Calculated properties

formula, space group, case, theory, WF [eV]
Ba2N (dibarium nitride), "R-3m, rhombohedral", "(11-20) surface plane, 9.8 Å thick", AM05, 0.41